Task: estimate the DFT (r2SCAN) result for the rubidium niobium fluoride Rb2NbF4 in I4/mmm, #139.
Answer: density of states within about 0.2 eV of the Fermi level 0.771 states/eV per atom

Q: What does r2SCAN+D4 give for InGa3As2P2 in Amm2, #38?
A: The energy of formation is -0.4 eV per atom.

Task: estimate the N12 result for RbCaH2F in P4/mmm, #123.
Answer: hole mass (harmonic mean over directions) 0.883 m_e, shear modulus (Hill average) 23.20 GPa, Young's modulus (Hill average) 56.02 GPa, elastic constant C11 54.94 GPa and elastic constant C12 9.30 GPa

Q: What does DFT-PBEsol give for the sodium strontium iridium hydride NaSrIrH6 in P3m1, #156?
A: The energy of formation is -0.5 eV per atom.

Task: estimate the DFT (r2SCAN) result for the cesium rubidium vanadium nitride CsRbV2N4 in F-43m, #216 (remark: without LO-TO splitting).
Answer: top optical phonon 1061 cm⁻¹

Task: estimate the PET-OMAD-S (machine-learned potential) result for Mg3STe2 in P-3m1, #164.
Answer: energy of formation -1.0 eV per atom

Q: What does DFT (r2SCAN) give for GaAl2P2Sb in I-4m2 (remark: doubtful)?
A: The hole mass (harmonic mean over directions) is 0.251 m_e.

Q: What does DFT (r2SCAN) give for the francium cesium iodide FrCs3I4 in Cmmm, #65?
A: The volume is 60 Å³ per atom.

Q: What does DFT-PBEsol give for the zirconium niobium tungsten phosphide ZrNb2WP4 in Pmm2, #25?
A: The density of states within about 0.2 eV of the Fermi level is 0.373 states/eV per atom, the shear modulus (Hill average) is 110.9 GPa, the Young's modulus (Hill average) is 280.5 GPa, the Poisson's ratio (Hill average) is 0.264, the longitudinal speed of sound in a polycrystal is 6.708 km/s and the transverse speed of sound in a polycrystal is 3.796 km/s.

Q: What does hybrid DFT (HSE06) give for L12 Pt3Cu in Pm-3m (remark: doubtful: it includes the strain energy of another functional's geometry)?
A: The energy of formation is -0.2 eV per atom.

Task: estimate the DFT (r2SCAN) result for Ga3AlPAs3 in R3m, #160 (under biaxial strain of -1.2% in the (11-20) plane).
Answer: energy relative to the unstrained cell 3.425 meV/atom and mean in-plane stress, positive in tension -2.091 GPa

Task: estimate the DFT-PBEsol result for the thallium lead iodide Tl2PbI4 in C2/m, #12.
Answer: volume 43 Å³ per atom